First-principles data

Task: estimate the DFT-LDA result for TlTiOSe (Pmm2).
Answer: ΔHf -1.5 eV atom⁻¹

Q: What does SevenNet-0 (machine-learned potential) give for W4N3 (I4/mmm)?
A: The ΔHf is -0.1 eV atom⁻¹.